DFT results

With PBE+U, we obtain for rhombohedral GdAg3Cl6 (space group R-3) a total magnetic moment per atom of 0.70 μB per atom.
Calculations on tetragonal LaRuSn (space group P4/nmm) with GGA-PBEsol yield a C33 of 110.4 GPa, a C44 of 10.23 GPa and a VRH Poisson's ratio of 0.336.
Calculations on monoclinic Ba2CuAg3O4 (space group C2/m) (+1.2% biaxial strain in the (001) plane) with r2SCAN meta-GGA yield a length of lattice vector a of 12.05 angstrom, a b of 5.999 angstrom, a c-axis length of 5.718 angstrom, a mass per unit volume of 6.608 g/cm^3, a nearest-neighbor distance averaged over all atoms of 2.104 angstrom and a minimum distance from Ba to its nearest neighbors of 2.569 angstrom.
Calculations on tetragonal MoO2 with GGA-PBEsol yield a density of states N(E) averaged over approximately E_F ± 0.2 eV of 0.548 states/eV per atom, a spin polarisation near the Fermi level of 36.63 % and a largest atomic spin magnetic moment of 1.194 Bohr magnetons.
With WC, we obtain for Ag2GeS3 (space group Imm2) a density of states N(E) averaged over approximately E_F ± 0.4 eV of 0.127 states/eV per atom.
With r2SCAN meta-GGA, we obtain for MgSr (space group Pm-3m) (remark: doubtful) a VRH Poisson's ratio of 0.239.
With HSE06 hybrid DFT, we obtain for hexagonal Sb2O3 (space group P6_3mc) (at 12 GPa) a length of lattice vector a of 7.213 angstrom, a c-axis length of 5.542 angstrom, a mass per unit volume of 7.754 g/cm^3, a nearest-neighbor distance averaged over all atoms of 2.055 angstrom, a minimum distance from Sb to its nearest neighbors of 1.975 angstrom and a maximum first-shell bond length around antimony of 2.167 angstrom. Measurements on Sb2O3 (phase not stated) at ambient pressure find a density of 5.76 g/cm³.
With LAK, we obtain for monoclinic ZrTi3Si3Ge (space group Pm) (+1.8% shear strain between [100] and [010]) a density of states N(E) averaged over approximately E_F ± 0.2 eV of 0.346 states/eV per atom.
Calculations on monoclinic Cd5Be3S7Te (space group Cm) (-3% uniaxial strain along [010]) with HSE06 hybrid DFT yield an atomic volume of 21.4 Å^3/atom.
Calculations on TlVF6 (space group R-3) (on the lattice of TlCrF6) with HSE06 hybrid DFT (remark: doubtful) yield a C33 of 71.08 GPa, a C44 of 8.77 GPa, a VRH Poisson's ratio of 0.365, a speed of sound (longitudinal, polycrystalline) of 3.049 km s⁻¹, a transverse sound velocity v_t of the polycrystalline aggregate of 1.405 km s⁻¹ and a θ_D^el of 193.8 K.
Calculations on monoclinic C2H6Mg (space group P2_1/c) (on the lattice of C2H6Zn) with GW (G0W0@HSE06) yield a computed smallest valence-to-conduction band gap at the same k-point of 5.221 eV.
Calculations on orthorhombic TiCo2B4 (space group Immm) with GGA-PBEsol yield an atomic volume of 8.0 Å^3/atom.
With GGA-PBEsol, we obtain for Ni3CuInBi (space group P3m1) a density of states N(E) averaged over approximately E_F ± 0.2 eV of 0.479 states/eV per atom.
Calculations on rhombohedral NbVRu3Si2 (space group R3m) (+3% biaxial strain in the (0001) plane, other dimensions held) with r2SCAN meta-GGA (remark: doubtful: the gap is so narrow that the bands may be crossed or inverted) yield a computed smallest valence-to-conduction band gap at the same k-point of 0.698 eV.
With r2SCAN meta-GGA, we obtain for monoclinic LaRuPbSi (space group P2_1/m) a density of states N(E) averaged over approximately E_F ± 0.2 eV of 0.382 states/eV per atom, a modulus of rigidity (Hill average) of 49.24 GPa, an E_VRH of 126.3 GPa, a VRH Poisson's ratio of 0.283, a speed of sound (longitudinal, polycrystalline) of 4.301 km s⁻¹ and a transverse sound velocity v_t of the polycrystalline aggregate of 2.367 km s⁻¹.
With SevenNet-0 (machine-learned potential), we obtain for cubic Ta3Pd (space group Pm-3n) an atomic volume of 17.6 Å^3/atom.